Crystal; Space group; Functional; E_f [eV/atom]
monoclinic Y2V4Al3N3; C2/c; DFT-r2SCAN; -1.0
Rb3Y2ScSe6; C2/m; r2SCAN+rVV10; -2.0
Tl2TcCl4F2; C2/m; r2SCAN+rVV10; -1.6
tetragonal AcAgHg2F8; I-4m2; DFT-r2SCAN; -2.5